DFT results

Q: What does SevenNet-l3i5 (machine-learned potential) give for Hf2V2Si3Ge (Pm)?
A: The Voigt–Reuss–Hill shear modulus is 57.84 GPa and the E_VRH is 152.4 GPa.

Task: estimate the PBE+D3(BJ) result for rock-salt magnesium telluride (starting from the P3121 structure).
Answer: Voigt–Reuss–Hill shear modulus 36.34 GPa, E_VRH 89.31 GPa, second-order elastic constant C11 111.5 GPa, second-order elastic constant C12 26.63 GPa, second-order elastic constant C44 32.76 GPa and energy relative to the rock-salt phase 1.84 meV/atom